{"formula": "amorphous form of InGaZnO4", "case": "Zn atom (bonded to 4 O; 3.76 Å from the defect) at interstitial H (charge -1; as H on metal; nearest metals In at 1.9 Å, In at 1.9 Å, Ga at 2.8 Å, Ga at 2.8 Å and Zn at 3.2 Å)", "xc": "LAK on r2SCAN geometries", "remark": "such values missed their lab check; a learned potential made the glass; usually not the lowest form at this charge; includes a lasting rearrangement of the glass", "QCC C_Q for Zn-67 [MHz]": 34.3}